Calculated properties

Al(CH3CH(CH2)CH3)2(N,N'-dimethylacetamidinate) adsorbed on CoAl(110) with mixed Al–Co termination, Me-amd: N,N'-dimethylacetamidinate | optB88-vdW//rev-vdW-DF2 (remark: the same calculation in rev-vdW-DF2 missed its lab check; the program warned about an electronic state) | binding energy to the surface (negative if bound): -2.16 eV | formation energy referenced to solid Al and gas-phase CH4, NH3 and H2: 5.94 eV
C2H4 adsorbed on amorphous SiO2 with 4.1 Si-CH3 per nm², coverage 0.69 per nm², intact | rev-vdW-DF2//r²SCAN+rVV10 (remark: not checked against measurements; one small patch, and a learned potential made the glass; at best metastable, as a reacted form is lower in r2SCAN+rVV10) | ΔE_ads (negative means binding): -0.32 eV
SF4 adsorption complex on Si0.5Ge0.5(100)-(2x1) at an hydrogen coverage of one atom per dimer atom, intact molecule, surface coverage 0.82 nm^-2 | r²SCAN+rVV10 (remark: not checked against measurements; one random arrangement of the alloy; at best metastable, as a reacted form is lower in r2SCAN+rVV10) | ΔE_ads (negative means binding): -0.31 eV
EtI adsorbed on amorphous Al2O3 with 7.2 OH per nm², intact molecule, surface coverage 0.90 nm^-2 | RPBE-D3//r²SCAN+rVV10 (remark: not checked against measurements; one small patch, and a learned potential made the glass; the surface is metastable, as it has a lower form) | ΔE_ads (negative means binding): -0.67 eV
HNMe2 adsorbed on fluorinated monoclinic HfO2(-111), with 18.3 F per nm², intact molecule, surface coverage 0.76 nm^-2 | HSE06-D3//r²SCAN+rVV10 (remark: not checked against measurements; the surface is metastable, as it has a lower form; a bond of the surface opens) | ΔE_ads (negative means binding): -1.40 eV
AlMe2Cl adsorbed on Ru(0001), with a quarter layer of O in hcp hollows (2×2), intact molecule, surface coverage 0.99 nm^-2 | RPA@PBEsol//r²SCAN+rVV10 (remark: not checked against measurements; counts from the monomer, though the vapour can be largely dimers) | ΔE_ads (negative means binding): -1.99 eV
phenol adsorbed on Si(100)-(2×1), with one OH and one H on each dimer, and every OH on the same side of the row, coverage 0.85 per nm², intact | r²SCAN+rVV10 (remark: not checked against measurements) | ΔE_ads (negative means binding): -0.82 eV
NO on the Mo/Si-terminated (110) surface of tetragonal MoSi2 | RPBE//rev-vdW-DF2 (remark: the same calculation in rev-vdW-DF2 missed its lab check; some starts fell apart, so it may be short-lived) | binding energy to the surface (negative if bound): -2.31 eV | ΔEf (vs. NH3(g), H2O(g), H2(g)): 1.79 eV
Cu(Me-amd) adsorbed on Al-terminated θ-CuAl2(001), Me-amd: N,N'-dimethylacetamidinate | rev-vdW-DF2 (remark: this method missed its lab check; some starts fell apart, so it may be short-lived) | binding energy to the surface (negative if bound): -4.42 eV | formation energy referenced to solid Cu and gas-phase CH4, NH3 and H2: 3.08 eV
CO(ads) on O-precovered Mo(110) with an O areal density of 6.2 × 10^14 cm⁻², 1.12 nm² of surface per periodic cell | optB88-vdW//rev-vdW-DF2 (remark: the same calculation in rev-vdW-DF2 missed its lab check on clean surfaces) | binding energy to the surface (negative if bound): -1.63 eV | change in adsorption energy relative to the clean surface (positive = weaker binding): 0.28 eV
Ga(acac)3 on clean Cu(111), intact molecule, surface coverage 0.67 nm^-2 | rev-vdW-DF2 (remark: the same calculation in r2SCAN+rVV10 missed its lab check) | ΔE_ads (negative means binding): -0.79 eV